Simulation summary

[r²SCAN+rVV10] Co2Ni2GaHg3 in Fmmm: density of states within about 0.4 eV of the Fermi level = 0.601 states/eV per atom, spin polarisation near the Fermi level = -25.25 %, largest spin moment on one atom = 1.681 μB